{"compound": "C18H20CuN6O14", "space_group": "P-1", "method": "r²SCAN+rVV10", "me* [mₑ]": 6.30}
{"compound": "Y4PNS2", "space_group": "P2/m, No. 10", "method": "r2SCAN meta-GGA", "density of states at the Fermi energy [per eV per atom]": 0.29}